First-principles data

Calculations on rhombohedral HfTaC₂ [#166] with GGA-PBEsol yield a cell length a of 3.190 Å, a unit-cell parameter c of 15.68 Å, a ρ of 13.82 g/cm3 and an avg. NN distance rNN of 2.244 Å. In the lab, Ta0.5Hf0.5C (alloy, rock salt, Fm-3m) shows a density of 13.6 g/cm³ (X-ray diffraction).
Calculations on rhombohedral ordered Sc₀.₂₅Al₀.₂₅Ga₀.₅N [#160] (+1.6% isotropic strain within the (0001) plane) with GGA-PBE yield a cell length a of 3.092 Å, a unit-cell parameter c of 29.43 Å, a ρ of 5.466 g/cm3, an avg. NN distance rNN of 2.146 Å, a shortest center-to-vertex distance in the Al coordination polyhedron of 2.111 Å and a maximum first-shell bond length around aluminum of 2.119 Å.
Calculations on cubic BaTiO₃ with GGA-PBE yield a cell length a of 4.027 Å, a ρ of 5.930 g/cm3 and an avg. NN distance rNN of 2.180 Å. Measurements on it find a = 4.012 Å (cubic perovskite, above 200 C) and a density of 6.02 g/cm³ (cubic).
With GGA-PBEsol, we obtain for orthorhombic CoCu [#65] a cell length a of 5.008 Å, a b-axis lattice constant of 10.02 Å, a unit-cell parameter c of 3.459 Å, a ρ of 9.370 g/cm3 and an avg. NN distance rNN of 2.466 Å.
With GGA-PBE, we obtain for hexagonal V₃Fe₁₂Al [#187] a cell length a of 5.058 Å and a unit-cell parameter c of 8.359 Å.
With r²SCAN, we obtain for monoclinic Ge₂Sb₂SeSTe₃ [#8] a cell length a of 13.45 Å, a b-axis lattice constant of 5.867 Å, a unit-cell parameter c of 9.595 Å, a ρ of 5.401 g/cm3, an avg. NN distance rNN of 2.662 Å and an angle between the a and c axes of the conventional cell of 134.2 °.
Calculations on orthorhombic WC [#63] with GGA-PBEsol yield a cell length a of 3.024 Å, a b-axis lattice constant of 9.788 Å, a unit-cell parameter c of 2.967 Å, a ρ of 14.81 g/cm3, an avg. NN distance rNN of 2.124 Å and a shortest center-to-vertex distance in the C coordination polyhedron of 2.124 Å. Measurements on WC (α, hexagonal, P-6m2) find a density of 15.7 g/cm³ (293 K).
Calculations on HgZn3S4 [P3m1] (+1.5% biaxial strain in the (0001) plane) with GGA-PBE yield a cell length a of 3.988 Å, a unit-cell parameter c of 12.89 Å, a ρ of 4.910 g/cm3, an avg. NN distance rNN of 2.388 Å, a shortest center-to-vertex distance in the S coordination polyhedron of 2.352 Å and a maximum first-shell bond length around sulfur of 2.557 Å.
Calculations on monoclinic PbGeO₂ [#8] with rev-vdW-DF2 yield a cell length a of 4.978 Å, a b-axis lattice constant of 4.862 Å, a unit-cell parameter c of 11.60 Å, a ρ of 7.381 g/cm3, an avg. NN distance rNN of 2.000 Å and an angle between the a and c axes of the conventional cell of 92.28 °.
With PBE+U, we obtain for monoclinic Mn₃Fe₄CdO₁₂ [#12] a cell length a of 10.65 Å, a b-axis lattice constant of 7.457 Å, a unit-cell parameter c of 7.528 Å and an angle between the a and c axes of the conventional cell of 134.9 °.
With GGA-PBE, we obtain for rhombohedral Ga₇P₄As₃ [#160] a cell length a of 3.966 Å, a unit-cell parameter c of 68.02 Å, a ρ of 4.498 g/cm3 and an avg. NN distance rNN of 2.406 Å.
Calculations on orthorhombic ordered Hf₀.₂₅Ti₀.₇₅N [#65] (+1% isotropic strain within the (001) plane) with GGA-PBEsol yield a cell length a of 6.115 Å, a b-axis lattice constant of 8.665 Å, a unit-cell parameter c of 3.021 Å, a ρ of 7.845 g/cm3, an avg. NN distance rNN of 2.137 Å and a shortest center-to-vertex distance in the Hf coordination polyhedron of 2.184 Å.